NaLiNb2O6 (R3), -3.6% biaxial strain in the (0001) plane by GGA-PBEsol (remark: doubtful: the result may have an error that comes from the set-up or the analysis) => mean electron effective mass 1.53 m_e
PtS2, two-dimensional structure by GGA-PBE => mean electron effective mass 0.40 m_e
YScAl2O6 (P2_1/c), P = 5 GPa by GGA-PBEsol => mean electron effective mass 0.47 m_e
HgMnS2 (Cm) by GGA-PBE => mean electron effective mass 0.15 m_e
Ba2CaTi3O9 (P-3m1) by LDA => mean electron effective mass 0.55 m_e
Mg2ZrGeO6 (R3) by LDA => mean electron effective mass 0.61 m_e
MoSeTe (P-6m2) by LDA (remark: doubtful) => mean electron effective mass 0.66 m_e
wurtzite CdTe (P63mc) by GGA-PBE => mean electron effective mass 0.07 m_e; vs experimental value: CdTe (F-43m): electron mass = 0.11 m_e (density-of-states)